Calculations on an ordered monolayer of the amine C10H6F17N (R-NH2 → RNH2*, R = 1H,1H,2H,2H-perfluorodecyl) on bare monoclinic ZrO2(-111) (3.38 molecules per nm², 3 per cell) with r2SCAN+rVV10 on rev-vdW-DF2 geometries (remark: not checked against measurements) yield an average reaction energy per adsorbate (uncoated surface and gas as reference, negative = favourable) of -2.01 eV.
With BEEF-vdW on rev-vdW-DF2 geometries, we obtain for an ordered monolayer of the carboxylic acid C3H6O2 (R-COOH → RCOO* + ½ H2, R = ethyl) on bare Ir(111) substrate (5.24 molecules/nm², 1 per cell) (remark: not checked against measurements; a thicker slab probably binds a little more strongly) an average reaction energy per adsorbate (uncoated surface and gas as reference, negative = favourable) of -0.53 eV.